Simulation summary

AlRe2Y2Sb (space group Amm2, #38) by DFT (PBEsol) => mean density of states in a window of roughly ±0.2 eV centred on EF 0.686 states/eV per atom
ordered PbS0.2Se0.8(110) (space group I4/mmm, #139), 12.1 Å film by PET-OMat-S (machine-learned potential) => surface energy 0.13 J/m^2
ordered GaAs0.5P0.5(010) (space group Cm, #8), 11.7 Å film by PBE+D3(BJ) => valence band maximum below the vacuum level 5.19 eV
Janus SnSSe (space group P3m1, #156), nanosheet, 3 layers by r2SCAN+D3(BJ) => cleaving energy 0.31 J/m^2
Si2GeO6 (space group C2, #5), neutral interstitial F, 36-atom cell by DFT (r2SCAN) => net magnetic moment of the simulation cell (spin only) 1 μ_B, max. atomic spin moment ms 0.500 μ_B
ZrO2 (space group Pca21), (010) surface, 15.3 Å film by revPBE => E_vac − E_CBM 3.52 eV; vs experiment: ZrO2 (phase not stated): electron affinity = 2.4 eV
diniobium pentoxide (space group P2_1/m, #11) by DFT (PBE) => calculated minimum direct band gap 2.867 eV; vs experiment: Nb2O5 (orthorhombic, Pbam): band gap = 3.5 eV
AlGa3Zn2O8 (space group R-3m, #166), neutral Al antisite on the Ga site, 28-atom cell by DFT (PBEsol) => avg. 1NN radial relaxation around the defect (+ outward, − inward) -0.057 Å, maximum host-atom displacement Δr_max 0.063 Å